Calculated properties

At the r²SCAN level, an In atom (bonded to 6 O; 3.59 Å from the defect) at an O vacancy holding one H (charge -1; as H on metal; the missing O was bonded to 4 In; nearest metals Ga at 1.6 Å, In at 2.2 Å, In at 2.3 Å, In at 2.6 Å and In at 3.7 Å) in non-crystalline In-Ga oxide of metal composition In:Ga = 3:1 (remark: not checked against measurements; a learned potential made the glass; it may ionize in a larger cell; metals trap two of the electrons, and in HSE06 such forms are almost never as stable as charge +1; without the cell's charged background, about 0.2 eV higher per unit of positive charge; with the core hole its sign may differ) shows an initial-state In 1s binding energy relative to the average for indium in the defect-free film of 0.33 eV and an initial-state contribution to the In 1s binding energy shift, referenced to the same atom with no defect present of 0.13 eV.

At the transition-state theory on optB88-vdW//r2SCAN+rVV10 level, the reaction O-H* + APTES → O-Si(OEt)2(C3H8N)* + EtOH (APTES = (3-aminopropyl)triethoxysilane) on amorphous HfO<sub>2</sub> surface with an OH density of 6.7 nm⁻² (1.19 nm² slab cell, gas phase at 10 Pa) (remark: r2SCAN+rVV10 missed its lab check on sticking probabilities; one patch of a glass that a learned potential made; with estimated vibrations) shows an activation energy of the reaction from the adsorbed state, from the local Arrhenius slope at 250 °C of 0.93 eV, a log10 of the rate constant from the adsorbed state in s⁻¹ at 250 °C of 2.8, a log10 k<sub>r</sub> (reverse reaction, k<sub>r</sub> in s⁻¹) at 250 °C of 1.5 and a log10 γ (γ = reaction probability per collision) at 250 °C of 0.0.

At the r²SCAN level, an In atom (bonded to 5 O; 3.69 Å from the defect) at an O vacancy holding one H (charge +1; as H on metal; the missing O was bonded to 3 In and 1 Zn; nearest metals In at 2.0 Å, Zn at 2.5 Å, In at 2.6 Å, In at 2.8 Å and In at 3.0 Å) in non-crystalline In-Zn oxide of metal composition In:Zn = 5:1 (remark: such values missed their lab check, which had only other elements; a learned potential made the glass) shows a ¹¹⁵In NQCC (C_Q) of 159 MHz and an electric field gradient asymmetry parameter of 0.75.

According to RPBE//rev-vdW-DF2, ring cleavage of surface-bound cyclo[CCCCH(O)CH] to give the open-chain species CCHCH(O)CC* on Ru(10-15) (remark: not checked against measurements) has a ΔE<sub>rxn</sub> (species adsorbed separately) of -0.62 eV.

At the PW6B95-D3(BJ)//ωB97X-D3(BJ) level, the product complex (PC) for the ligand exchange Al(CH<sub>3</sub>)<sub>2</sub>Cl(g) + SiH<sub>2</sub>Cl<sub>2</sub>(g) → Al(CH<sub>3</sub>)Cl<sub>2</sub>(g) + SiH<sub>2</sub>ClCH<sub>3</sub>(g) (2S+1 = 1) (remark: not checked against measurements) shows a H − H(separated reactants) at 298 K of -119.8 kJ mol⁻¹.

According to ωB97M-V//ωB97X-D3(BJ), gaseous SiH3(SH) (name: (sulfanyl)silane) has an E(cation//cation) − E(cation//neutral) of -0.26 eV.

According to rev-vdW-DF2//r2SCAN+rVV10, the reaction HfCp(NMe2)3 → Hf(C5H5)(NMe2)2* + NMe2* (HfCp(NMe2)3 = (cyclopentadienyl)tris(dimethylamido)hafnium) at a full inhibitor layer of pivalic acid (bound by tBuCOOH → C5H9O2* + ½ H2; 3.4 per nm²) on pristine Cu(111) (1.48 nm² periodic slab model) (remark: not checked against measurements; a structure isn't fully relaxed; from a constrained structure, not a true saddle; the inhibitors move aside, over an unknown barrier) has a transition-state level, with the zero of energy at the separated reactants of 3.31 eV, an activation energy E<sub>a</sub> referenced to the adsorbed state of 3.88 eV and an E<sub>TS</sub>(inhibited) − E<sub>TS</sub>(uninhibited), each at its best site of 3.50 eV.

According to r²SCAN, Si diffusion via vacancies in cubic RuAl (space group Pm-3m) (Al-site substitutional–vacancy pair, vacancy also on the Al site) (remark: a structure wasn't relaxed in its final electronic state) has a net atomic charge of Si from Bader analysis, lowest-energy state of 0.60 e, a μ(Si) in the lowest-energy state of 0.01 Bohr magnetons, a defect-induced volume change upon relaxation, lowest-energy state of -3.0 Å³, a nearest silicon-ruthenium separation in the lowest-energy state of 2.49 Å and a nearest silicon-aluminum separation in the lowest-energy state of 3.00 Å.

According to r2SCAN+rVV10, polar orthorhombic (Pca2_1) HfO<sub>2</sub>, Y on 6.25% of cation sites, Gd on 6.25% of cation sites, compensating O vacancies on 3.12% of O sites (no applied stress, random alloy modelled by one Hf<sub>28</sub>Y<sub>2</sub>Gd<sub>2</sub>O<sub>62</sub> SQS, single-domain, axis convention: 1 the longest axis, 3 parallel to P on the fluorite-referenced branch) (remark: not checked against measurements) has a piezoelectric charge constant d33 of -1.4 pm/V, a piezoelectric charge constant d31 of 1.0 pm/V, a piezoelectric charge constant d32 of -2.9 pm/V, a piezoelectric charge constant d15 of 2.6 pm/V, a piezoelectric charge constant d24 of 8.0 pm/V and a piezoelectric strain coefficient d33,f of a laterally clamped film, along c of -2.06 pm/V.

According to PBE0-D3(BJ)/SMD//B3LYP-D4, aqueous H<sub>2</sub>O<sub>2</sub> oxidation, with HF participating, of the Ge–Si bond in a cluster mimicking SiGe (Ge(SiH<sub>3</sub>)(OH)<sub>2</sub>-SiH<sub>3</sub>) (3 additional explicit water molecules, 1 M preassociated etchant, stepwise oxidation) (remark: this method missed its lab check; ωB97M-V's barriers for Ge and SiGe are far above those from measured etch rates) has a Δ‡G at 25 °C (greatest increase from the reactants or any preceding local minimum) of 58.2 kJ mol⁻¹ and a log10 k (Eyring, per bond, k in s⁻¹, 25 °C, 1 M preassociated etchant) of 2.6.

According to CCSD(T)//ωB97X-D3(BJ), the protolysis reaction NbF<sub>5</sub>(g) + HN(CH<sub>3</sub>)<sub>2</sub>(g) → Nb(N(CH<sub>3</sub>)<sub>2</sub>)F<sub>4</sub>(g) + HF(g) (remark: the same calculation in ωB97M-V missed its lab check on activation energies; the saddle lies below the separated products; its basis overbinds saddles with such heavy atoms, so the barrier is probably too low) has a ΔH‡ (298 K, singlet path, vs. separated reactants) of 23.5 kJ mol⁻¹.

According to ωB97M-V//r2SCAN+rVV10, bis(diethylamino)silane adsorbed on methyl-terminated amorphous SiO<sub>2</sub> with residual OH (2.8 Si-CH<sub>3</sub> and 1.4 OH per nm²), a model of SiOCH (1.45 nm² periodic slab model) (remark: not checked against measurements; one patch of a glass that a learned potential made; the slab may have a lower form) has a molecular adsorption energy (negative if bound) of -1.06 eV.